Within r²SCAN, MgTiWO6 [R3] is found to have a cell volume per atom of 11.5 A^3/atom.
Ga2Cd2PdNi3 [P4/mmm, No. 123] was studied in GGA-PBEsol, where its cell volume per atom equals 13.7 A^3/atom.
Within r2SCAN+rVV10, hafnium molybdate (HfMo2O8) [R-3, No. 148] is found to have a cell volume per atom of 17.6 A^3/atom.
MgAl3SiP5 [C2221] was studied in r2SCAN+rVV10, where its cell volume per atom equals 20.5 A^3/atom.
Within r²SCAN, Cu3Bi2AgO7 [P2/m, No. 10] is found to have a cell volume per atom of 13.2 A^3/atom.
Within GGA-PBEsol, Sc3Pd2AuSiSb2 [Imm2] is found to have a cell volume per atom of 20.2 A^3/atom.
CrFe3Bi4O12 [P1, No. 1] was studied in r²SCAN, where its cell volume per atom equals 12.3 A^3/atom.
Within r2SCAN+rVV10, InSiAsSe [R3m, No. 160] is found to have a cell volume per atom of 25.9 A^3/atom.
Within r2SCAN+rVV10, Bi3SbS6 [P21] is found to have a cell volume per atom of 25.6 A^3/atom.
Within r²SCAN, MoHfTe2S2 [P3m1, No. 156] is found to have a cell volume per atom of 25.8 A^3/atom.
Zn4CuPd3 [P4/mmm, No. 123] (spin polarization neglected) was studied in r²SCAN, where its cell volume per atom equals 13.6 A^3/atom.
HfYb2O4 [Pbam, No. 55] was studied in r²SCAN, where its cell volume per atom equals 13.1 A^3/atom.
Zn3CdMg2Sr3Sb6 [P31m, No. 157] was studied in r²SCAN, where its cell volume per atom equals 28.9 A^3/atom.
YAsO3 [P4_12_12, No. 92] was studied in r2SCAN+rVV10, where its cell volume per atom equals 14.1 A^3/atom.
Within r2SCAN+U, BeVO2 [P3m1] is found to have a cell volume per atom of 8.7 A^3/atom.
Within r²SCAN, Ga2Ca2NaN2H [I4/mmm, No. 139] is found to have a cell volume per atom of 15.4 A^3/atom.